DFT results

compound  space group  functional  magnetization M [μ_B/atom]
LiSr3IrO6  R-3c  PBEsol  0.2